Task: estimate the r2SCAN result for Er(SeO3)F in P21/c, No. 14.
Answer: stiffness coefficient c46 -4.0 GPa

Task: estimate the r2SCAN result for Pd2AgAu3 in P4/mmm.
Answer: principal EFG component V_zz at the Pd site -0.65 ×10²¹ V/m², Pd-site field-gradient asymmetry parameter 0.00, magnitude of e²qQ/h at the Pd site 10.3 MHz, maximum palladium nuclear quadrupole resonance (NQR) frequency 3.10 MHz, principal EFG component V_zz at the Ag site -2.52 ×10²¹ V/m² and Ag-site field-gradient asymmetry parameter 0.00

Q: What does r2SCAN+rVV10 give for Cs2AmBr6 in P-3m1?
A: The mean Bader charge on cesium atoms is 0.86 e, the mean Bader charge on americium atoms is 1.94 e and the mean Bader charge on bromine atoms is -0.61 e.

Q: What does r2SCAN give for LaAg10Al2 in Fmmm, No. 69?
A: The principal EFG component V_zz at the La site is -2.34 ×10²¹ V/m², the La-site field-gradient asymmetry parameter is 0.51, the magnitude of e²qQ/h at the La site is 11.6 MHz, the maximum lanthanum nuclear quadrupole resonance (NQR) frequency is 2.43 MHz, the principal EFG component V_zz at the Al site is -0.64 ×10²¹ V/m² and the Al-site field-gradient asymmetry parameter is 0.96.

Q: What does r2SCAN give for Pd2Cu2Ag7 in C2/m, No. 12?
A: The ρλ figure of merit along the worst transport axis is 13.6 ×10⁻¹⁶ Ω m².

Q: What does r2SCAN+rVV10 give for C22H32N2O11 in P1?
A: The electron effective mass m* is 6.90 m_0.

Task: estimate the r2SCAN+rVV10 result for SrBi2Te4 in R-3m, No. 166.
Answer: energy separation between the two highest valence bands 0.59 eV

Task: estimate the r2SCAN+rVV10 result for Li2Nb4O11 in C2/m, No. 12.
Answer: principal EFG component V_zz at the Li site 0.142 ×10²¹ V/m², Li-site field-gradient asymmetry parameter 0.28, magnitude of e²qQ/h at the Li site 0.138 MHz and maximum lithium nuclear quadrupole resonance (NQR) frequency 0.070 MHz

Q: What does r2SCAN give for MnNi12Si3 in P4/mmm, No. 123?
A: The principal EFG component V_zz at the Mn site is 0.58 ×10²¹ V/m², the Mn-site field-gradient asymmetry parameter is 0.00, the magnitude of e²qQ/h at the Mn site is 4.62 MHz and the maximum manganese nuclear quadrupole resonance (NQR) frequency is 1.38 MHz.

Task: estimate the r2SCAN result for Gd5Sn3 in P63/mcm, No. 193.
Answer: Fermi-level density of states g(E_F) in the presence of SOC 0.30 per eV per atom

Q: What does r2SCAN give for ZrTa2C3 in Immm, No. 71?
A: The G is 215 GPa, the E-modulus is 521 GPa, the Poisson's ratio is 0.21, the mass density is 11.6 g/cm3, the hydrostatic bulk modulus is 302 GPa and the A_U is 0.15.

Task: estimate the r2SCAN+rVV10 result for RbNa2MnS4 in I-42m, No. 121.
Answer: electron effective mass m* 2.70 m_0